Computed values

| Formula | Case | Functional | C_Q(⁶⁹Ga) [MHz] | Spin-up minus spin-down electron count in the atom's Voronoi cell [electrons] |
|---|---|---|---|---|
| gallium(III) nitride (GaN) | Fe_Ga–Be_i, charge +2, spin 5/2, about Cs symmetry, nucleus: Ga with 4 N at 1.94 to 1.96 Å, 3.19 Å from the atom with the most spin, mean of 2 alike | DD-PBE0 on HSE06 geometries | 5.65 | 0.010 |